DFT results

We ran rSCAN on trigonal NbSeS (P-3m1) (P-3m1 chemical order, 12% hetero-pairs) (remark: doubtful: it includes the strain energy of another functional's geometry) and found that its ΔE relative to the P-3m1 ordered structure (25% unlike pairs) is 0.525 meV atom⁻¹.
When trigonal RbAg2TlSe2 (P-3m1) (P-3m1 chemical order, 62% hetero-pairs) is calculated with B3PW91 (remark: doubtful: it includes the strain energy of another functional's geometry), the ΔE relative to the P-3m1 ordered structure (25% unlike pairs) is 14.13 meV atom⁻¹.
We ran PBEsol on trigonal ordered Sr0.5Ca0.5O (P-3m1) (P-3m1 chemical order, 38% hetero-pairs) and found that its ΔE relative to the P-3m1 ordered structure (25% unlike pairs) is -0.563 meV atom⁻¹.